First-principles data

formula, case, method, lowest optical-branch frequency at the BZ center (negative for an imaginary mode) [cm⁻¹]
NiAs-type molybdenum mononitride, "uniaxially strained by -4.5% along [1-100], zero transverse strain", PET-OMAD-S (machine-learned potential), 184.3